First-principles data

Q: What does r²SCAN give for Ta6Au3N2 (tantalum gold nitride) (P6_3/mcm)?
A: The net magnetic moment μ is 0.00 μ_B/atom.